DFT results

Ga3PtY2 (space group No. 8) by r²SCAN -> shear modulus 53.0 GPa, Young's modulus 135 GPa, Poisson ratio 0.27, density 8.12 g/cm³, hydrostatic bulk modulus 97.5 GPa, universal anisotropy index 0.31
Ni2YGeSi (space group No. 107) by r²SCAN -> field gradient Vzz (Y) -0.71 ×10²¹ V/m², field gradient's asymmetry (Y) 0.00, field gradient Vzz (Ni) -0.43 ×10²¹ V/m², field gradient's asymmetry (Ni) 0.97, quadrupole coupling size (Ni) 1.69 MHz, highest NQR line (Ni) 0.970 MHz
AlInBa (space group No. 12) by r²SCAN -> absorption of a small sphere in water (400 to 700 nm) 11 μm²/μm³, absorption of a small sphere in water (700 to 1350 nm) 3.4 μm²/μm³
Au9CuMn2 (space group No. 123) by r²SCAN -> states at the Fermi level 0.35 per eV per atom
Au2SrP4 (space group No. 70) by r²SCAN shifted to the HSE06 gap -> refractive index at long wavelengths 3.40, electronic permittivity 11.6, refractive index at 589 nm 4.27, birefringence at long wavelengths 0.529, birefringence at 589 nm 1.038, onset of direct absorption at 1 per μm 1.27 eV
Sn2Ni7Ca3 (space group No. 166) by r²SCAN -> mean Bader basin volume (Ca) 13.4 Å³, mean Bader basin volume (Ni) 17.0 Å³, mean Bader basin volume (Sn) 19.5 Å³
Y3ZnGe2 (space group Pnma) by r²SCAN -> field gradient Vzz (Zn) -1.08 ×10²¹ V/m², field gradient's asymmetry (Zn) 0.93, quadrupole coupling size (Zn) 3.18 MHz, highest NQR line (Zn) 0.851 MHz
Ir3NiLa2Si4 (space group No. 115) by r²SCAN -> log moment slope with log volume 3.00, hydrostatic bulk modulus 161 GPa
BaSr2Ga2Sn2 (space group Immm) by r²SCAN -> quadrupole coupling size (Sr) 6.39 MHz, highest NQR line (Sr) 1.05 MHz, field gradient Vzz (Ga) -2.56 ×10²¹ V/m², field gradient's asymmetry (Ga) 0.21, quadrupole coupling size (Ga) 10.6 MHz, highest NQR line (Ga) 5.34 MHz
Cs4NaHf3H2F19 (space group P21/m) by r²SCAN -> r2SCAN gap without the coupling 7.85 eV
SnGa6Mg (space group No. 38) by r²SCAN -> resistivity times mean free path along worst axis 10.8 ×10⁻¹⁶ Ω m²
In2LaS4 (space group No. 63) by r²SCAN -> mean Bader charge (La) 1.92 e, mean Bader charge (In) 1.26 e, mean Bader charge (S) -1.11 e
TiCu3S4 (space group No. 121) by HSE -> calculated gap of one spin 2.02 eV
Pb8O13P2 (space group No. 12) by r²SCAN+rVV10 -> nearest neighbours (P–O) 1.54 Å, nearest neighbours (Pb–O) 2.17 Å
MnCoPtGa (space group F-43m) by r²SCAN -> magnetisation 1.11 T, spin polarisation at Fermi level 45 %
RhPtO4 (space group No. 65) by r²SCAN -> nearest neighbours (Pt–O) 1.97 Å, nearest neighbours (Rh–O) 1.97 Å